{"formula": "PbS", "sg": "P6₃/mmc", "xc": "DFT (PBEsol)", "energy relative to the rock-salt phase [meV atom⁻¹]": 64.27}